Simulation summary

DFT-r2SCAN gives the O7 Rb6 Sn2(110) surface (space group P2₁, #4) a specific surface energy of 0.38 J m-2.
linear response in r2SCAN gives Y2Rh3Cu (space group R-3m) (spin-orbit: if heavy) an EPC constant λ (r2SCAN, SOC-corrected where applicable) of 0.39.